First-principles data

Task: estimate the r2SCAN+rVV10 result for neutral V_Mn (next to 2 Co, 4 Ni and 6 Pd) in orthorhombic Mn2CoPd2Ni3 (space group Pmm2) (32-atom simulation cell).
Answer: average DOS within approximately ±0.4 eV of the Fermi level 0.686 states/eV per atom, spin polarisation in the vicinity of the Fermi level -50.76 %, total magnetization of the cell 45.11 Bohr magnetons and maximum spin magnetic moment on a single atom 3.981 Bohr magnetons